Calculated properties

InNi<sub>4</sub>Au in Cmmm by r2SCAN -> density of states within about 0.2 eV of the Fermi level 1.232 states/eV per atom, shear modulus (Hill average) 50.24 GPa, Young's modulus (Hill average) 137.7 GPa, Poisson's ratio (Hill average) 0.371, longitudinal speed of sound in a polycrystal 4.595 km/s, transverse speed of sound in a polycrystal 2.082 km/s